Calculated properties

Crystal  Space group  Case  Functional  IP [eV]
Al3As2Sb(100) surface  Imm2, no. 44  6.2 Å thick  GGA-PBEsol  5.22